Calculations on Br2Cl4CsRbRu (I-4m2) with PET-OMat-S (machine-learned potential) yield a volume of 32.5 Å³ per atom. Calculations on C4Zr3 (Immm) with SOGGA11 yield a formation energy of -0.35 eV per atom.